Computed values

NiNa6B4O10 (P-1) by PBE+U => a-axis lattice constant 3.841 Å, length of lattice vector b 7.707 Å, c-axis lattice parameter 10.28 Å
TaVO4 (Cmmm), +1% biaxial strain parallel to (100) by PET-OMat-S (machine-learned potential) => ΔE vs. the undeformed cell 3.469 meV per atom, direction-averaged in-plane stress σip (positive for tension) 4.667 GPa
NaSbSeTe, 2D form by DFT-PBEsol (remark: doubtful) => electron effective mass 0.10 m0
TiCoCu2 (P4mm) by DFT-PBEsol (remark: without LO-TO splitting) => highest optical phonon frequency at Γ 294 1/cm